rutile O2Ti, Tc substitutional on Ti (Tc_Ti), charge +1, spin 1, about C2 symmetry, nucleus: Ti with 6 O at 1.93 to 1.99 Å, 3.58 Å from the atom with the most spin, mean of 2 alike; r²SCAN on HSE06 geometries (remark: hardly checked against measurements for such a metal; in a test radical the isotropic part was over 25% off the all-electron value); isotropic ⁴⁷Ti hyperfine coupling a: -1.47 MHz; axial ⁴⁷Ti hyperfine coupling b (A∥ = a + 2b): -0.24 MHz